Computed values

When In₃GaPSb₃ (space group #160) (external pressure of 0.5 GPa) is calculated with r2SCAN, the lowest optical-branch frequency at the BZ center (negative for an imaginary mode) is 29.67 cm-1.